Relaxed structures from a DFT study of (CH3)2NNH2 adsorbed on Co(0001)

They can include metastable forms and reference structures, such as a clean host or a free molecule. Learned potentials proposed many of the starting structures, and made any amorphous part.

A slab (C2Co64H8N2, net moment 103.6 μB), relaxed in rev-vdW-DF2 with the first 32 atoms held:
76
Lattice="9.913 0 0 -4.9565 8.5849 0 0 0 22.5" pbc="T T F"
Co 0 1.431 6
Co 2.478 1.431 6
Co 4.957 1.431 6
Co 7.435 1.431 6
Co -1.239 3.577 6
Co 1.239 3.577 6
Co 3.717 3.577 6
Co 6.196 3.577 6
Co -2.478 5.723 6
Co 0 5.723 6
Co 2.478 5.723 6
Co 4.957 5.723 6
Co -3.717 7.87 6
Co -1.239 7.87 6
Co 1.239 7.87 6
Co 3.717 7.87 6
Co 1.239 0.715 8.001
Co 3.717 0.715 8.001
Co 6.196 0.715 8.001
Co 8.674 0.715 8.001
Co 0 2.862 8.001
Co 2.478 2.862 8.001
Co 4.957 2.862 8.001
Co 7.435 2.862 8.001
Co -1.239 5.008 8.001
Co 1.239 5.008 8.001
Co 3.717 5.008 8.001
Co 6.196 5.008 8.001
Co -2.478 7.154 8.001
Co 0 7.154 8.001
Co 2.478 7.154 8.001
Co 4.957 7.154 8.001
Co 2.47 1.421 10.046
Co 4.972 1.431 10.023
Co 7.447 1.431 10.038
Co -1.233 3.569 10.037
Co 1.246 3.574 10.038
Co 3.725 3.569 10.034
Co 6.208 3.572 10.036
Co 0.01 5.714 10.036
Co 2.485 5.718 10.039
Co 4.965 5.712 10.023
Co -1.245 7.852 10.049
Co 1.247 7.866 10.031
Co 3.721 7.87 10.024
Co 0.024 1.418 10.055
Co -2.468 5.738 10.057
Co -3.692 7.872 10.076
Co 3.761 0.735 11.929
Co 4.918 7.124 11.927
Co 6.208 0.714 11.978
Co 8.66 0.712 11.969
Co -0.001 2.87 11.981
Co 2.489 2.872 11.971
Co 4.965 2.863 11.982
Co 7.442 2.86 11.988
Co -1.226 4.996 11.98
Co 1.247 5.004 11.989
Co 3.718 4.998 11.982
Co 6.193 4.993 11.963
Co 0.024 7.144 11.961
Co 2.479 7.151 11.984
Co 1.243 0.72 12.081
Co -2.468 7.144 12.112
N 1.375 0.255 14.084
N -2.724 7.635 14.232
H 0.424 0.014 14.394
H 3.954 0.273 14.376
H 5.532 6.358 14.533
H 1.726 1.004 14.7
H -0.798 7.176 14.917
C -1.485 8.032 14.924
C -3.433 6.615 15.031
H -2.809 5.712 15.053
H -1.702 8.34 15.967
H -3.617 6.979 16.06

A slab (C2Co64H8N2, net moment 103.6 μB), relaxed in rev-vdW-DF2 with the first 32 atoms held:
76
Lattice="9.913 0 0 -4.9565 8.5849 0 0 0 22.5" pbc="T T F"
Co 0 1.431 6
Co 2.478 1.431 6
Co 4.957 1.431 6
Co 7.435 1.431 6
Co -1.239 3.577 6
Co 1.239 3.577 6
Co 3.717 3.577 6
Co 6.196 3.577 6
Co -2.478 5.723 6
Co 0 5.723 6
Co 2.478 5.723 6
Co 4.957 5.723 6
Co -3.717 7.87 6
Co -1.239 7.87 6
Co 1.239 7.87 6
Co 3.717 7.87 6
Co 1.239 0.715 8.001
Co 3.717 0.715 8.001
Co 6.196 0.715 8.001
Co 8.674 0.715 8.001
Co 0 2.862 8.001
Co 2.478 2.862 8.001
Co 4.957 2.862 8.001
Co 7.435 2.862 8.001
Co -1.239 5.008 8.001
Co 1.239 5.008 8.001
Co 3.717 5.008 8.001
Co 6.196 5.008 8.001
Co -2.478 7.154 8.001
Co 0 7.154 8.001
Co 2.478 7.154 8.001
Co 4.957 7.154 8.001
Co 2.487 1.429 10.035
Co 4.966 1.429 10.037
Co -1.231 3.575 10.027
Co 1.251 3.571 10.033
Co 3.725 3.572 10.043
Co 6.2 3.569 10.034
Co -2.469 5.718 10.037
Co 0.008 5.718 10.037
Co 2.488 5.72 10.037
Co 4.963 5.719 10.037
Co -3.709 7.86 10.034
Co -1.231 7.866 10.038
Co 1.248 7.862 10.034
Co -0.012 1.413 10.06
Co 7.463 1.414 10.061
Co 3.726 7.882 10.066
Co 1.266 0.717 11.96
Co 3.722 0.714 11.985
Co 6.18 0.719 11.962
Co 0.013 2.877 11.956
Co 2.482 2.858 11.987
Co 4.963 2.859 11.989
Co 7.431 2.879 11.957
Co -1.234 5.005 11.985
Co 1.242 5 11.98
Co 3.722 4.998 11.977
Co 6.204 5 11.979
Co -2.467 7.15 11.978
Co -0.003 7.149 11.975
Co 2.469 7.14 11.976
Co 4.974 7.139 11.979
Co 8.678 0.71 12.143
H 4.845 7.07 14.211
H 2.339 7.227 14.212
N 8.704 0.943 14.251
H -0.35 1.48 14.435
H 7.928 1.593 14.439
C 4.829 7.632 15.185
C 2.426 7.788 15.182
H 1.576 8.483 15.245
H -4.152 8.209 15.264
N 3.679 8.504 15.284
H 4.785 6.895 15.998
H 2.366 7.061 16.002

A slab (C2Co64H8N2, net moment 103.8 μB), relaxed in rev-vdW-DF2 with the first 32 atoms held:
76
Lattice="9.913 0 0 -4.9565 8.5849 0 0 0 22.5" pbc="T T F"
Co 0 1.431 6
Co 2.478 1.431 6
Co 4.957 1.431 6
Co 7.435 1.431 6
Co -1.239 3.577 6
Co 1.239 3.577 6
Co 3.717 3.577 6
Co 6.196 3.577 6
Co -2.478 5.723 6
Co 0 5.723 6
Co 2.478 5.723 6
Co 4.957 5.723 6
Co -3.717 7.87 6
Co -1.239 7.87 6
Co 1.239 7.87 6
Co 3.717 7.87 6
Co 1.239 0.715 8.001
Co 3.717 0.715 8.001
Co 6.196 0.715 8.001
Co 8.674 0.715 8.001
Co 0 2.862 8.001
Co 2.478 2.862 8.001
Co 4.957 2.862 8.001
Co 7.435 2.862 8.001
Co -1.239 5.008 8.001
Co 1.239 5.008 8.001
Co 3.717 5.008 8.001
Co 6.196 5.008 8.001
Co -2.478 7.154 8.001
Co 0 7.154 8.001
Co 2.478 7.154 8.001
Co 4.957 7.154 8.001
Co 0.012 1.423 10.033
Co 2.487 1.426 10.039
Co 4.964 1.422 10.029
Co 1.249 3.574 10.034
Co 3.727 3.576 10.033
Co -2.47 5.72 10.032
Co 0.013 5.718 10.031
Co 2.489 5.718 10.041
Co 4.964 5.715 10.038
Co -3.708 7.864 10.04
Co -1.23 7.863 10.039
Co 1.251 7.864 10.035
Co 3.725 7.863 10.035
Co 7.445 1.449 10.064
Co -1.25 3.559 10.062
Co 6.227 3.559 10.066
Co 1.249 0.708 11.984
Co 3.719 0.709 11.98
Co 6.192 0.702 11.962
Co 8.691 0.698 11.966
Co 0.024 2.855 11.962
Co 2.486 2.859 11.982
Co 4.938 2.854 11.954
Co -1.222 5.024 11.953
Co 1.248 5.007 11.978
Co 3.722 5.003 11.985
Co 6.193 5.017 11.967
Co 0.007 7.15 11.982
Co 2.486 7.149 11.981
Co -2.471 7.152 11.984
Co 4.962 7.152 11.984
Co 7.444 2.859 12.174
N 7.401 2.961 14.344
H 5.683 4.014 14.399
H 7.033 4.942 14.405
H 5.759 1.638 14.555
H -0.54 2.279 14.648
H -0.71 4.055 14.559
H 7.373 0.88 14.684
N 6.615 4.099 14.837
C -1.167 3.132 14.943
C 6.777 1.763 14.954
H 6.735 1.885 16.05
H -1.255 3.19 16.041
